Computed values

According to WC, Zn$_2$ScPd$_2$ (C2/m) has an average volume per atom of 15.2 Å^3/atom.